Computed values

Formula  System  Method  Remark  Shift on doping of the fourth-lowest level into which the valence band edge splits (majority spin) [eV]  Spectral weight of the fourth-lowest level into which the valence band edge splits (majority spin) [%]
AlP (space group F-43m) doped with 3.8×10²⁰ cm⁻³ Ge occupying 1.56% of the P sublattice  neutral dopant in a 3m configuration, repeated periodically, cell clamped at the dopant-free r2SCAN lattice, SO coupling ignored  DFT-r2SCAN  not checked against measurements; another form is close in energy, and other methods may prefer it; the valence band edge is ill-defined  0.221  31